Relaxed structures from a DFT study of the aqueous equilibrium [Co(H2PO4)2(H2O)4] + H2PO4⁻ ⇌ [Co(H2PO4)3(H2O)3]⁻ + H2O; ligand, in any protonation state: phosphate

They can include metastable forms and fragments. Learned potentials proposed many of the starting structures.

A dissolved species (1 Co, 12 H, 15 O and 3 P atoms, charge -1, quartet), relaxed in B3LYP-D4 in a continuum of water:
31
pbc="F F F"
Co -0.863 -0.857 -0.077
O -0.094 1.052 0.508
P -0.638 2.376 -0.011
O -2.124 2.473 -0.16
O 0.087 2.706 -1.386
O -0.086 3.468 1.021
O 1.186 -1.349 -0.546
P 2.086 -0.292 -1.155
O 1.459 0.579 -2.211
O 2.724 0.61 0.001
O 3.356 -1.07 -1.707
O -0.722 -1.569 1.843
P 0.473 -1.382 2.767
O 0.734 0.196 2.899
O 1.758 -1.976 2.014
O 0.413 -1.97 4.132
O -1.09 -0.346 -2.152
O -2.867 -0.125 0.208
O -1.6 -2.803 -0.599
H 0.664 1.958 -1.727
H -0.498 4.345 0.941
H 2.019 1.074 0.494
H 3.978 -0.529 -2.224
H 0.442 0.676 2.078
H 1.687 -1.828 1.033
H -1.772 0.319 -2.333
H -0.232 0.053 -2.43
H -3.514 -0.459 -0.431
H -2.805 0.852 0.052
H -2.472 -2.816 -1.027
H -1.69 -3.367 0.186

A dissolved species (1 Co, 12 H, 15 O and 3 P atoms, charge -1, quartet), relaxed in B3LYP-D4 in a continuum of water:
31
pbc="F F F"
Co -0.72 -0.332 0.494
O 0.121 1.596 0.826
P 1.424 1.883 1.558
O 1.933 3.277 1.576
O 2.55 0.91 1.001
O 1.104 1.352 3.057
O -0.935 0.111 -1.568
P -1.513 1.455 -2.009
O -2.911 1.715 -1.549
O -0.5 2.59 -1.542
O -1.491 1.567 -3.598
O 1.205 -1.16 0.156
P 1.457 -2.032 -1.072
O 2.995 -2.433 -1.157
O 1.244 -1.125 -2.363
O 0.646 -3.287 -1.115
O -0.539 -0.818 2.559
O -2.661 0.529 0.899
O -1.595 -2.273 0.097
H 2.158 0.051 0.652
H 1.845 1.428 3.683
H -0.16 2.373 -0.624
H -0.626 1.398 -4.009
H 3.614 -1.682 -1.131
H 0.425 -0.558 -2.237
H -0.079 -1.66 2.703
H 0.028 -0.136 2.982
H -3.327 -0.154 1.075
H -2.958 0.981 0.068
H -0.887 -2.826 -0.321
H -1.845 -2.742 0.909

A dissolved species (1 Co, 12 H, 15 O and 3 P atoms, charge -1, quartet), relaxed in B3LYP-D4 in a continuum of water:
31
pbc="F F F"
Co 0.598 0.031 1.108
O 0.515 -0.435 -0.951
P 0.809 -1.807 -1.545
O 1.151 -1.646 -3.102
O -0.535 -2.643 -1.519
O 1.959 -2.536 -0.928
O -1.43 0.471 1.267
P -2.443 -0.094 0.304
O -2.406 0.737 -1.054
O -3.864 0.226 0.974
O -2.359 -1.562 -0.022
O 1.054 2.016 0.646
P 0.816 2.799 -0.624
O 1.201 1.894 -1.877
O -0.81 2.944 -0.722
O 1.447 4.138 -0.772
O -0.021 -1.968 1.724
O 2.576 -0.819 1.129
O 0.893 0.592 3.161
H 0.444 -1.234 -3.628
H -1.271 -2.211 -0.968
H -1.859 1.561 -0.976
H -4.624 -0.168 0.514
H 0.969 0.936 -1.683
H -1.09 3.622 -1.36
H 0.583 -2.696 1.508
H -0.856 -2.17 1.258
H 3.282 -0.194 0.905
H 2.557 -1.485 0.395
H 1.647 0.157 3.591
H 1.065 1.544 3.248

A dissolved species (1 Co, 10 H, 14 O and 3 P atoms, charge -1, quartet), relaxed in B3LYP-D4 in a continuum of water:
28
pbc="F F F"
Co -0.111 0.937 0.415
O 1.82 0.517 -0.042
P 2.75 1.257 -0.991
O 2.525 2.743 -1.045
O 4.274 0.938 -0.602
O 2.706 0.583 -2.416
O -1.037 0.01 -1.119
P -0.472 -1.088 -1.997
O -1.773 -1.672 -2.735
O 0.113 -2.263 -1.114
O 0.57 -0.714 -3.011
O -0.158 -0.312 2.016
P -1.044 -1.516 2.203
O -0.967 -2.641 1.22
O -0.729 -2.025 3.684
O -2.545 -0.931 2.254
O -2.106 1.585 1.088
O 0.129 2.976 0.046
H 4.596 1.458 0.153
H 1.851 0.065 -2.629
H -1.582 -2.356 -3.399
H -0.339 -2.411 -0.221
H -1.109 -2.893 3.902
H -3.243 -1.577 2.049
H -2.546 0.797 1.465
H -2.669 1.868 0.35
H 0.043 3.576 0.803
H 1.052 3.089 -0.326

A dissolved species (1 Co, 12 H, 15 O and 3 P atoms, charge -1, quartet), relaxed in B3LYP-D4 in a continuum of water:
31
pbc="F F F"
Co -0.974 -0.609 0.398
O 0.194 1.154 0.442
P 0.937 1.667 1.67
O 2.399 1.059 1.644
O 1.171 3.243 1.538
O 0.234 1.439 2.972
O -2.087 0.14 -1.19
P -1.744 1.224 -2.185
O -1.072 2.448 -1.417
O -0.524 0.592 -3.072
O -2.808 1.734 -3.088
O 0.271 -1.676 -0.88
P 1.734 -1.332 -1.039
O 2.456 -2.459 -1.923
O 1.886 -0.072 -1.987
O 2.501 -1.128 0.242
O 0.238 -1.556 1.973
O -2.075 0.277 2.018
O -2.403 -2.224 0.455
H 2.474 0.219 1.081
H 1.657 3.513 0.74
H -0.511 2.106 -0.658
H -0.355 1.088 -3.892
H 2.601 -3.297 -1.451
H 1.025 0.202 -2.401
H 1.15 -1.575 1.614
H 0.287 -1.009 2.774
H -2.529 -0.349 2.603
H -1.378 0.716 2.566
H -2.682 -2.508 -0.43
H -2.072 -3.029 0.886

A dissolved species (1 Co, 12 H, 15 O and 3 P atoms, charge -1, quartet), relaxed in B3LYP-D4 in a continuum of water:
31
pbc="F F F"
Co 0.319 -0.703 -0.138
O -1.426 0.553 -0.025
P -1.236 1.975 0.472
O -0.537 2.818 -0.688
O -2.637 2.699 0.658
O -0.48 2.107 1.766
O 1.468 1.024 -0.523
P 2.679 1.438 0.307
O 2.177 2.292 1.543
O 3.5 2.565 -0.486
O 3.578 0.31 0.708
O -0.857 -2.398 0.154
P -2.18 -2.558 -0.573
O -2.914 -3.9 -0.113
O -3.174 -1.418 -0.057
O -2.098 -2.589 -2.069
O 2.114 -1.861 -0.014
O 0.074 -0.954 -2.259
O 0.521 -0.459 2.007
H 2.405 -2.249 -0.853
H -0.005 -1.128 2.473
H -0.711 -1.543 -2.401
H -3.255 2.601 -0.087
H 4.09 2.207 -1.17
H -0.138 -0.12 -2.708
H 0.102 0.407 2.212
H 2.808 -1.198 0.24
H -3 -4.004 0.85
H 1.18 2.286 1.661
H 0.31 2.354 -0.915
H -2.678 -0.554 0.026

A dissolved species with 12 outer waters (1 Co, 36 H, 27 O and 3 P atoms, charge -1, quartet), relaxed in B3LYP-D4 in a continuum of water:
67
pbc="F F F"
Co -0.451 -1.124 -0.661
O 0.258 0.821 -0.461
P -0.103 2.036 -1.301
O -1.576 2.149 -1.61
O 0.768 2.034 -2.615
O 0.415 3.336 -0.55
O 1.524 -1.732 -1.078
P 2.392 -1.362 -2.277
O 1.792 -0.281 -3.148
O 3.854 -1.018 -1.824
O 2.636 -2.679 -3.134
O -0.111 -1.283 1.426
P 1.272 -1.084 2.041
O 1.736 0.389 1.632
O 2.299 -2.081 1.356
O 1.38 -1.268 3.523
O -0.788 -1.1 -2.799
O -2.423 -0.362 -0.36
O -1.203 -3.166 -0.701
H 1.226 1.145 -2.796
H -0.069 3.46 0.34
H 3.923 -0.268 -1.12
H 1.778 -3.175 -3.259
H 1.207 0.715 0.836
H 2.154 -2.072 0.359
H -1.539 -0.537 -3.126
H 0.032 -0.702 -3.169
H -3.069 -0.931 -0.842
H -2.43 0.518 -0.785
H -0.704 -3.683 -1.364
H -1.121 -3.621 0.17
O 4.031 0.781 -0.012
H 3.363 0.548 0.664
H 3.776 1.697 -0.29
O -2.699 0.637 -3.556
H -2.322 1.3 -2.926
H -2.542 1.002 -4.439
O -3.196 3.666 -0.034
H -3.355 4.519 -0.466
H -2.655 3.145 -0.678
O -3.774 -2.419 -1.526
H -3.802 -2.375 -2.494
H -2.925 -2.868 -1.318
O 3.258 3.337 -0.648
H 3.625 3.95 0.007
H 2.286 3.409 -0.546
O -1.009 3.509 1.615
H -1.124 2.585 1.972
H -1.862 3.69 1.147
O -1.505 1.027 2.583
H -1.073 0.903 3.461
H -1.155 0.289 2.046
O 0.731 -3.963 4.056
H 1 -3.023 3.939
H 1.535 -4.472 3.871
O -0.159 0.484 4.955
H 0.452 -0.151 4.504
H 0.405 1.221 5.234
O -1.226 -3.698 1.994
H -0.935 -2.761 1.894
H -0.578 -4.041 2.645
O 0.13 -3.712 -3.188
H -0.187 -4.281 -3.905
H -0.359 -2.864 -3.278
O -0.538 5.25 3.712
H -0.697 4.65 2.945
H 0.025 5.955 3.359

A dissolved species with 12 outer waters (1 Co, 36 H, 27 O and 3 P atoms, charge -1, quartet), relaxed in B3LYP-D4 in a continuum of water:
67
pbc="F F F"
Co 0.029 -0.615 -0.336
O 0.164 1.34 0.425
P -0.333 2.647 -0.185
O -1.755 2.55 -0.694
O 0.645 3.067 -1.353
O -0.168 3.823 0.845
O 2.157 -0.749 -0.316
P 3.093 0.392 -0.691
O 2.537 1.312 -1.758
O 3.473 1.212 0.619
O 4.502 -0.158 -1.117
O -0.117 -1.187 1.722
P 1.041 -0.927 2.685
O 1.397 0.632 2.544
O 2.328 -1.699 2.135
O 0.847 -1.304 4.11
O 0.194 -0.046 -2.422
O -2.091 -0.372 -0.48
O -0.099 -2.661 -0.866
H 1.41 2.422 -1.492
H -0.832 3.839 1.631
H 2.88 1.047 1.386
H 4.569 -0.521 -2.067
H 0.877 1.051 1.777
H 2.45 -1.482 1.166
H -0.52 0.557 -2.754
H 1.028 0.467 -2.461
H -2.479 -0.695 -1.334
H -2.209 0.597 -0.513
H -0.457 -2.818 -1.766
H -0.609 -3.198 -0.22
O -1.89 1.531 -3.192
H -1.919 2.021 -2.33
H -1.768 2.198 -3.883
O -1.074 -3.695 1.461
H -0.86 -2.765 1.721
H -1.963 -3.877 1.798
O -3.083 -0.989 -2.945
H -2.369 -1.572 -3.283
H -2.799 -0.089 -3.214
O 4.704 -0.999 -3.558
H 4.249 -1.843 -3.697
H 4.147 -0.317 -4.016
O -1.815 3.846 2.814
H -2.578 3.373 2.411
H -1.421 3.18 3.434
O -0.738 -2.386 -3.525
H -0.205 -1.572 -3.379
H -0.365 -2.826 -4.304
O -1.801 -1.779 4.853
H -2.242 -1.156 4.246
H -0.849 -1.654 4.637
O -0.79 1.803 4.318
H 0.096 1.615 3.962
H -1.368 1.155 3.843
O -3.54 2.248 1.354
H -4.471 2.333 1.102
H -3.01 2.393 0.532
O -2.379 0.139 2.787
H -1.68 -0.274 2.238
H -2.834 0.799 2.218
O 3.209 1.103 -4.405
H 2.935 1.245 -3.467
H 2.387 0.895 -4.876
O 1.568 -4.556 2.088
H 1.947 -3.658 2.12
H 0.617 -4.394 1.918
